Simulation summary

Formula, Space group, Case, Theory, Remark, Result, experiment
gaseous Sc(SiH3)Cl2, -, name: dichloro(silyl)scandium, ωB97M-V without VV10//ωB97X-D3(BJ), not checked against measurements, mean static electronic polarisability 14.9 Å3, -
acetic acid adsorbed on amorphous Si3N4 with 4.3 NH2 and 4.3 NH per nm², -, "molecular adsorbate, areal density 0.86 nm⁻²", r²SCAN+rVV10, "one small patch, and a learned potential made the glass; the surface is metastable, as it has a lower form", "shortest O-H···N hydrogen bond length, from adsorbate H to acceptor N 1.56 angstrom; largest O-H bond length change upon adsorption 0.078 angstrom; largest C-O bond length change upon adsorption -0.036 angstrom; largest change in carbon-carbon bond length on adsorption 0.009 angstrom", -
InGaZnO4 in the amorphous phase, -, "In atom (bonded to 6 O; 3.32 Å from the defect) at interstitial H (charge +1; as a hydroxyl; nearest metals In at 2.3 Å, Ga at 2.4 Å, In at 2.5 Å, Ga at 2.6 Å and Ga at 2.9 Å)", r²SCAN, "not checked against measurements; a learned potential made the glass; without the cell's charged background, about 0.2 eV higher per unit of positive charge; with the core hole its sign may differ", initial-state contribution to the In 1s binding energy shift from the average over In atoms in the defect-free film 0.10 eV; initial-state In 1s core-level binding energy shift relative to the same atom in the defect-free structure 0.06 eV, -
bare NiAl(110) versus amorphous HfO2 with 6.7 OH per nm², -, "initial uptake of MoO2Cl2 with no inhibitor, precursor at 10 Pa", transition-state theory on r²SCAN+rVV10 (no better than guessing on published processes), "this method missed its lab check on sticking probabilities; first steps on ideal surfaces, not a film's selectivity; one patch of a glass that a learned potential made; the limits are for a further step that takes 1 s or no time; this approach missed its lab check on selectivity; uptake on NiAl(110) may be too high", lower bound on log10 of the NiAl(110):HfO2 uptake-rate ratio at 550 °C -1.5; log10(r_NiAl(110)/r_HfO2) upper bound (550 °C) 0.0, -
gas-phase dissociative ionization e⁻ + ZnMe2(SMe2) → ZnMe2 + Me2S⁺ + 2 e⁻, -, -, PBE0-D3(BJ)//ωB97X-D3(BJ), not checked against measurements, reaction threshold energy from thermochemistry at 0 K 8.69 eV, -
O_i in a-In-Ga-Zn-O (In:Ga:Zn = 1:3:2), -, "site forming a peroxide in charge state 0, one O bonded to Ga (1.87 Å) and Zn (2.03 Å), the other to Zn (2.13 Å) and In (2.20 Å)", HSE06 (relaxed in HSE06), "a learned potential made the glass; not checked against measurements, and a related check on crystals missed; one site in one model; includes a lasting rearrangement of the glass", trap depth E_c − E_t (0/-) 0.64 eV; trap level E_t − E_v (0/2-) 1.78 eV; trap level E_t − E_v (0/-) 2.21 eV, -
"4H-SiC(0001), with one OH on each top Si atom", -, "N atom (in C6H18HfN3; bonded to 2 C and Hf; accepting an H bond from O; one of 3 alike) of the adsorbed product of the step O-H* + Hf(NMe2)4 → O-Hf(NMe2)3* + HNMe2, coverage 1.02 per nm²", r²SCAN ΔSCF on r²SCAN+rVV10 geometries, "its lab check passed, but had no case like this; an idealized termination; the product may have lower forms", "N 1s binding energy (referenced to the vacuum level of the adsorbate-free surface, calibrated to one measured line) 402.28 eV", -
vapor-phase Rh(C2H4)(CO) splitting into neutral Rh(CO) and C2H4 fragments, -, -, ωB97M-V//ωB97X-D3(BJ), not checked against measurements, BDE(0 K) 1.22 eV, -
gaseous TiCp2Me2, -, name: bis(cyclopentadienyl)dimethyltitanium, B2GP-PLYP-D3(BJ)//ωB97X-D3(BJ), not checked against measurements, vertical ionization energy 8.24 eV; ionization energy (adiabatic) 7.51 eV; electron affinity at the fixed neutral geometry 0.07 eV; adiabatic electron affinity 0.44 eV; negative-ion vertical detachment energy 0.46 eV, -
the gas-phase dissociative electron attachment e⁻ + HfCl4(OMe2) → HfCl4⁻ + Me2O, -, -, B2GP-PLYP-D3(BJ)//ωB97X-D3(BJ), not checked against measurements, reaction threshold energy from thermochemistry at 0 K -0.24 eV, -
two-atom system of uncharged K and Ag in free space, -, "different orbitals for different spins, lowest state found", scalar-relativistic r²SCAN, -, ⟨S²⟩ value at R = 1.2 Å 0.00; ⟨S²⟩ value at R = 1.3 Å 0.00; ⟨S²⟩ value at R = 1.4 Å 0.00; ⟨S²⟩ value at R = 1.5 Å 0.00; ⟨S²⟩ value at R = 1.6 Å 0.00; ⟨S²⟩ value at R = 1.8 Å 0.00, -
a free-standing (001) film of 10 cation layers cut from brookite (Pbca) TiO2, -, "indexed on a 9.2 × 5.4 × 5.1 Å cell, bare", r²SCAN+rVV10, not checked against measurements; the k-mesh can miss a band edge, "mean electron affinity χ of the two faces, referenced to the bulk conduction band minimum 4.76 eV", -
B2 AlIr, -, -, RPBE, -, lattice parameter a 3.031 angstrom, a = 2.983 Å (CsCl type)
"amorphous SiO2 after drying, with exposed, strained Si and a free OH coverage of 1.4 per nm²", -, "reaction GeH4 → GeH3* + H* (with the H going to the surface's O, opening one of the surface's Si-O bonds), 1.45 nm² supercell", optB88-vdW//r²SCAN+rVV10, not checked against measurements; one patch of a glass that a learned potential made; the slab has a lower form, "ΔE, separated reactants → adsorbed products -1.14 eV", -
a-HfO2 (6.7 OH/nm²), -, "bis(ethylcyclopentadienyl)ruthenium adsorbed on a full inhibitor layer of butylphosphonic acid (bound by BuPO3H2 + OH* → PC4H10O3* + H2O; 3.3 per nm²), less one molecule per cell,, 1.19 nm² supercell", optB88-vdW//r²SCAN+rVV10, not checked against measurements; one patch of a glass that a learned potential made, "molecular adsorption energy, E(surface + molecule) − E(surface) − E(molecule) -1.54 eV", -
SiH2I2* ⟶ SiH2I* + I* at the Si-terminated (011) facet of PtSi (lattice constants b < a < c), -, -, r²SCAN+rVV10//rev-vdW-DF2, the same calculation in rev-vdW-DF2 missed its lab check, reaction barrier measured from the adsorbed reactant 0.08 eV; transition-state energy relative to the gas-phase reactant -0.56 eV, -
"TiSi(210) surface reaction SiBrI2* → SiI2* + Br* (Si-terminated slab, cell edges b < c < a)", -, -, rev-vdW-DF2, this method missed its lab check; no saddle was found on the path, "top of the proposed energy profile, referenced to the adsorbed reactant 0.04 eV", -
"Nb,N-codoped monoclinic HfO2 (P21/c) with Nb on 12.5% of cation sites and N on 6.25% of anion sites", -, "stress-free, Hf28Nb4O60N4 SQS supercell, one configuration", r²SCAN, -, "average clamped static dielectric constant 20.0; smallest principal value of ε_r^S (static) 15.9; intermediate principal low-frequency dielectric constant at constant strain, ionic plus electronic 21.5; largest principal static dielectric constant at fixed strain 22.8", -
two-atom system of uncharged H and K in free space, -, "zero of energy at infinitely separated atoms, lowest electronic state obtained", scalar-relativistic PBE0, not checked against measurements, E_int at R = 0.6 Å 42.72 eV; E_int at R = 0.7 Å 26.64 eV; E_int at R = 0.8 Å 17.60 eV; E_int at R = 0.9 Å 12.26 eV; E_int at R = 1 Å 8.529 eV; E_int at R = 1.1 Å 5.847 eV, -
amorphous phase of In-Ga-Zn-O with 2:1:1 cation stoichiometry, -, "O atom (bonded to 3 In and 1 Zn at 2.01 to 2.21 Å), defect-free, melt-quenched sample 3", HSE06 on r²SCAN geometries, such values missed their lab check; a learned potential made the glass, ¹⁷O quadrupolar coupling constant C_Q 4.49 MHz, -
CH3C(CH3)NC(CH3)N adsorbed on Al/Ni-terminated NiAl(110), -, -, rev-vdW-DF2, -, "shortest N-Al distance (adsorbate N, surface Al) 1.88 angstrom; shortest C-Ni distance (adsorbate C, surface Ni) 2.10 angstrom; shortest N-Ni distance (adsorbate N, surface Ni) 1.95 angstrom; r_max(C–C), adsorbate-internal bonds 1.51 angstrom; length of the longest C-N bond within the adsorbed species 1.43 angstrom", -
amorphous Al2O3 on β-Ga2O3(-201), -, Al atom (bonded to 5 O at 1.80 to 1.96 Å; 5.1 Å into the amorphous Al2O3 from the interface) in a stack, HSE06 ΔSCF, atoms' shifts narrowly missed their lab check; one small model of the interface; the glass has partly ordered; the frozen core made Al's shifts 12% off in test molecules, ΔE_B(Al 2p) referenced to the average line position inside the a-Al2O3 layer 0.16 eV, -
amorphous SiO2 on amorphous InGaZnO4 (model 2), -, model's 56 O atoms bonded to two Si in the amorphous SiO2 in a stack, PBEsol on HSE06 geometries, atoms' shifts narrowly missed their lab check; one small model of the interface; includes this model's interface dipole, "average O 1s binding-energy shift in the initial-state approximation, referenced to the mean of the oxygen atoms inside the amorphous InGaZnO4 -0.09 eV; min. initial-state O 1s CLS (vs. a-InGaZnO4 interior average) -0.65 eV; highest initial-state O 1s binding energy shift with respect to the average inside the a-InGaZnO4 0.50 eV", -
SiO2/4H-SiC (polar faces), -, Si atom (bonded to 4 C at 1.81 to 1.94 Å; bonded to the added C; 3.3 Å into the 4H-SiC from the interface at the Si face (0001) of 4H-SiC) at interstitial C (charge 0; spin moment 2 μB; 4.2 Å into the 4H-SiC from the interface at the Si face (0001) of 4H-SiC) in a stack, r²SCAN ΔSCF on HSE06 geometries, atoms' shifts narrowly missed their lab check; one small model of the interface; the mean of any spin-split line; the frozen core made Si's shifts 12% too large in test molecules, Si 2p binding energy shift with respect to the same atom without the defect -0.25 eV, -
non-crystalline In-Ga oxide of metal composition In:Ga = 3:1, -, "In atom (neighbours O at 2.08, 2.12, 2.23, 2.26, 2.27 and 2.31 Å; nearest metal In at 3.21 Å; 5.44 Å from the defect) at an O vacancy (charge +1; the missing O was bonded to 3 In and 1 Ga; nearest metals In at 2.1 Å, In at 2.1 Å, Ga at 2.4 Å, In at 2.6 Å and In at 3.6 Å)", HSE06 on r²SCAN geometries, not checked against measurements; a learned potential made the glass; it may ionize in a larger cell; this method's Ga and In couplings were 30 to 70% too small in two measured radicals; the isotropic part lacks core polarization; this form is never the stable one in HSE06, a_iso(¹¹⁵In) 77.8 MHz; principal ¹¹⁵In hyperfine coupling constant of least magnitude 76.2 MHz; ¹¹⁵In HFCC (intermediate-magnitude principal component) 76.4 MHz; A_max(¹¹⁵In) (hyperfine principal value of largest magnitude) 80.8 MHz, -
gaseous CF3CH2CF3, -, "name: 1,1,1,3,3,3-hexafluoropropane", ωB97X-D3(BJ), -, ZPE correction 1.593 eV, -
"sphalerite-structure ZnO:(Li,B) with 16.7 at.% Li and 16.7 at.% B relative to all cations", -, "stress-free, Zn32Li8B8O48 SQS supercell, one configuration", r²SCAN, not checked against measurements, lattice parameter a 4.407 angstrom, -
gaseous HfClBr2, -, name: dibromochlorohafnium, ωB97X-D3(BJ), -, harmonic frequency 1 of 6 (lowest to highest) 44 cm^-1; harmonic frequency 2 of 6 (lowest to highest) 56 cm^-1; harmonic frequency 3 of 6 (lowest to highest) 74 cm^-1; harmonic frequency 4 of 6 (lowest to highest) 249 cm^-1; harmonic frequency 5 of 6 (lowest to highest) 285 cm^-1; harmonic frequency 6 of 6 (lowest to highest) 390 cm^-1, -
"thermal (plasma-free) ALD of Ir on Ir(211), Ir(CH2CHCH2)3 + N2H4 chemistry", -, "doses: 10 Pa for 2 s then 100 Pa for 10 s, with 5 s purges", a mean-field microkinetic model on RPBE//rev-vdW-DF2 (worse than guessing on published processes), "this model missed its lab check; every site acts as a step edge in the model; the precursor already loosens a ligand as it lands; the model has no sink for the precursor's carbon, so any that stays limits growth; unlimited, CVD-like growth from an endless supply of gas, with solid C favoured", net Ir deposition per ALD cycle at 300 °C 4.3 atoms/nm²; net Ir deposition per ALD cycle at 400 °C 11 atoms/nm², -
C40 NbSi2, "P6_422, No. 181", -, rev-vdW-DF2, not checked against measurements, harmonic formation free energy at 200 °C -0.506 eV per atom; harmonic formation free energy at 300 °C -0.503 eV per atom; harmonic formation free energy at 400 °C -0.500 eV per atom, -
non-crystalline In-Zn oxide of metal composition In:Zn = 2:1, -, "O atom (bonded to 1 In and 2 Zn; 3.26 Å from the defect) at an O vacancy (charge +2; the missing O was bonded to 1 In and 3 Zn; nearest metals Zn at 2.0 Å, Zn at 2.0 Å, Zn at 2.3 Å, In at 2.7 Å and In at 3.3 Å)", HSE06 on r²SCAN geometries, such values missed their lab check; a learned potential made the glass, ¹⁷O quadrupolar coupling constant C_Q 4.45 MHz, -
gaseous SiF2(SMe), -, name: difluoro(methanethiolato)silicon, ωB97X-D3(BJ), -, ZPE correction 1.238 eV; minimum harmonic frequency ω_min 52 cm^-1; highest harmonic frequency 3187 cm^-1, -